Crystal  Space group  Method  Ga5N2As3–Ga5N2Sb3 mixing energy (C2 endmembers as reference) [meV per atom]
Ga5N2SbAs2  P1  DFT (PBEsol)  16.38